Formula  Symmetry  Method  Result
CrCuGa2  P4/mmm  r2SCAN meta-GGA  average Bader volume of Cr 11.7 Å³; average Bader volume of Cu 13.5 Å³; average Bader volume of Ga 15.0 Å³
GaIn2Mg4  Immm  r2SCAN meta-GGA  mean Bader effective charge Q_B of Mg 1.39 e; mean Bader effective charge Q_B of In -1.36 e; mean Bader effective charge Q_B of Ga -2.82 e